Computed values

crystal, symmetry, system, functional, remark, result
Cs2Cu2ZrTe4, C222, "scandium substitutional on zirconium (Sc_Zr), 1/4 substitution", BEEF-vdW, doubtful: it includes the strain energy of another functional's geometry, substitution energy 0.2 eV
V4CrCo, P4/mmm, -, GGA-PBEsol, -, calculated bandgap energy 0.0 eV
magnesium orthogermanate, Pbam, "neutral magnesium vacancy (V_Mg), 28-atom host supercell", rVV10, -, net μ_spin per cell 2 μB; maximum local spin moment 0.508 μB
ordered BiSbS0.5Te2.5, Cm, "sheet, number of layers: 1", LDA, -, calculated lowest direct bandgap 0.943 eV
YGe(001) surface, I41/amd, slab thickness = 5.3 Å, r²SCAN, doubtful, density of states within about 0.2 eV of the Fermi energy 0.677 states/eV per atom
Pd7ZnSb2As2, I4/mmm, -, GGA-PBEsol, -, formation energy -0.3 eV/atom
ordered MnAs0.5Sb0.5(11-20) surface, P-6m2, slab thickness = 5.6 Å, HISS, -, density of states within about 0.2 eV of the Fermi energy 0.254 states/eV per atom; spin polarization near the Fermi level 97.96 %; maximum local spin moment 4.413 μB
YZrAs, P4/nmm, "(100) surface, 10.2 Å film", PET-OMAD-S (machine-learned potential), -, surface energy σ 1.4 J/m²
Ga2Al2BP5, Cm, -, WC, -, median optical transition energy 4.553 eV
Cs2NpBr6, Fm-3m, -, PBEsol+U+D3(BJ), doubtful, calculated bandgap energy 0.0 eV
Sc2SbTe(11-20) surface, R3m, slab thickness = 8.1 Å, MS0, -, electron work function 3.7 eV
Ca3Ni2Sn4, C2/m, -, HSE12, -, density of states within about 0.4 eV of the Fermi energy 0.347 states/eV per atom
InGa5PSb5, P3m1, "silicon substitutional on gallium (Si_Ga) (site 1 of 5), 1/20 substitution", GGA-PBEsol, -, calculated electronic gap between occupied and empty levels 0.000 eV
TiMnGaC, P-6m2, -, r2SCAN+rVV10, -, density of states within about 0.4 eV of the Fermi energy 0.594 states/eV per atom; spin polarization near the Fermi level 3.52 %; maximum local spin moment 2.221 μB
Hf3ZrO, P1, "neutral oxygen self-interstitial (O_i), 30-atom host supercell, chemical potentials taken from the elemental phases", GGA-PBEsol, -, energy of formation -5.5 eV
SrCa5Zn6, C2/m, -, r²SCAN, -, density of states within about 0.4 eV of the Fermi energy 0.619 states/eV per atom
YTi2Rh2, I4/mmm, -, GGA-PBEsol, -, density of states within about 0.2 eV of the Fermi energy 0.982 states/eV per atom; G_Hill 31.53 GPa; Hill-averaged Young's modulus 87.84 GPa; C11 166.8 GPa; C12 126.9 GPa; C13 115.5 GPa
Nb5VMoMn, Amm2, -, SevenNet-0 (machine-learned potential), -, bulk elastic modulus 188 GPa
Ni4Zn(100) surface, I4/m, slab thickness = 8.3 Å, r²SCAN, -, calculated bandgap energy 0.0 eV
LaRh2P2(100) surface, P4/nmm, slab thickness = 10.4 Å, r2SCAN+SOC, -, electron work function 3.9 eV
Ru2PtNiAl4, P4/mmm, "(110) surface, 8.5 Å film", HSE12, -, electron work function 5.0 eV
K2CuCoH6, P-3m1, -, HLE17, doubtful, hole effective mass (harmonic mean over directions) 2.177 m0
KUF6(11-20) surface, R-3, slab thickness = 7.7 Å, GGA-PBEsol, -, maximum local spin moment 0.825 μB
MgHfZrPd(110) surface, P4mm, slab thickness = 6.9 Å, r²SCAN, -, density of states within about 0.2 eV of the Fermi energy 0.915 states/eV per atom
Cd2Hg3Zn2Te7, Cm, "Bi substituting for Te (site 3 of 7), 1 in 21", GGA-PBEsol, -, substitution energy 1.4 eV
Tl6Cd2BiSb, Pm, -, r²SCAN, doubtful: the cell and its end members may not have kept one structure, "E_mix (ref. Tl3CdBi and Tl3CdSb, both P21/m) 1.040 meV atom⁻¹"
MnFe2Ni(11-20) surface, P-6m2, slab thickness = 4.9 Å, GGA-PBEsol, "doubtful: the cells may differ in a second way, such as a distortion that only some of them made, so their differences needn't come from the stated change", maximum local spin moment 3.785 μB
Zr3AgZn2, P4/mmm, "neutral zirconium vacancy (V_Zr) (8-fold site), 24-atom host supercell", HSE, -, density of states within about 0.4 eV of the Fermi energy 0.639 states/eV per atom
FeCoGaSi, F-43m, "(110) surface, 7.9 Å film", r²SCAN, "doubtful: the cells may be in different spin or electronic states, so their differences needn't come from the stated change", electron work function 4.9 eV
Ta4Al3, P6/mmm, "hafnium substitutional on tantalum (Hf_Ta) (8-fold site), 1/16 substitution", r²SCAN, -, density of states within about 0.4 eV of the Fermi energy 0.679 states/eV per atom
MgYSc2Cu4, R-3m, "neutral antisite yttrium on the magnesium sublattice (Y_Mg), 32-atom host supercell, chemical potentials taken from the elemental phases", GGA-PBEsol, -, energy of formation 0.2 eV
Cu3Sn2Bi, P63/mmc, "indium substitutional on tin (In_Sn), 1/12 substitution", r²SCAN, -, density of states within about 0.4 eV of the Fermi energy 0.371 states/eV per atom